ordered Hg0.75Cd0.25S (No. 121), Hg 4f core level, reference: mercury, in space group 166 | DFT (r2SCAN) | binding energy from the valence band top 99.30 eV | binding energy shift -0.60 eV | initial state part of the shift -1.20 eV | screening part of the shift 0.59 eV